DFT results

r²SCAN+rVV10 predicts that C5H5CdCl3N4 in P21/c has a nearest neighbours (N–H) of 1.03 Å, a nearest neighbours (C–H) of 1.08 Å, a nearest neighbours (C–N) of 1.31 Å, a nearest neighbours (H–Cl) of 2.15 Å and a nearest neighbours (Cd–Cl) of 2.60 Å.